Calculated properties

We ran r²SCAN+U on orthorhombic AgMn$_2$O$_4$ (Imma, no. 74) and found that its formation energy is -1.52 eV per atom.